Calculated properties

TaMoS4 in P-6m2, +0.5% biaxial strain in the (0001) plane | PBE+D3(BJ) | lowest ω_opt(Γ) (< 0 if imaginary) 26.80 1/cm
InAuTe₂, 2D sheet | WC | theoretical bandgap energy 0.00 eV
ordered Mg₀.₂Zn₀.₈O in R3m | MACE-MPA-0+D3(BJ) (machine-learned potential) | bulk elastic modulus 136 GPa
zirconium diselenide, 2D sheet | HSE06 hybrid DFT | theoretical bandgap energy 1.06 eV
SnGe₄STe₄ in R3m, +1.5% biaxial strain in the (11-20) plane | rev-vdW-DF2 | average volume per atom 27.7 Å³ per atom
GeSi3 in Pmn21, +1.5% biaxial strain in the (010) plane | SevenNet-l3i5 (machine-learned potential) | lowest ω_opt(Γ) (< 0 if imaginary) 109.5 1/cm
gallium phosphide in P6₃mc, on the lattice of GaAs | DFT (PBE) | average nearest-neighbor distance ⟨dNN⟩ 2.483 Å | P-site bond length averaged over the 4 nearest neighbours 2.487 Å
RuCrN2 in P3m1 | DFT (PBEsol) | magnetic moment per atom 0.54 μ_B/atom